DFT results

Formula & Space group & Case & Functional & Formation enthalpy [eV atom⁻¹] & experiment \\
\hline
Mg7Pt2Au2 & Imm2 & - & r²SCAN & -0.64 & - \\
Cu2ZnSiTe2S2 & C2 & - & HSE & -0.47 & - \\
V4Ge2C & Pmma & - & r²SCAN & -0.31 & - \\
CaPrAlO4 & I4mm & - & r²SCAN & -3.46 & - \\
two-layer pseudowollastonite (CaSiO3) & - & - & r²SCAN & -3.26 & formation enthalpy -1630.7 kJ/mol (α, 298 K) \\
magnesium nickel oxide (MgNi4O8) & R3m & - & r2SCAN+U & -1.13 & - \\
Ca2Hf7O16 & R-3 & - & r2SCAN+rVV10 & -3.80 & - \\
Ti24Mo8C24N & Pmm2 & no spin & r²SCAN & -0.79 & - \\